Crystal; Symmetry; Method; Hyperbolic bandwidth [eV]; Mean imaginary dielectric constant ε₂ due to interband transitions at wavelengths of 800 to 2500 nm
Ca4ScTe5; I4/mmm; r²SCAN+rVV10; 0.33; 3.9
YPd3In2; P-3m1; r2SCAN; 0.00; 35
AgSn2; I4/mcm; r2SCAN; 0.00; 68
Nb2CAs MAX phase; -; r2SCAN; 0.00; 31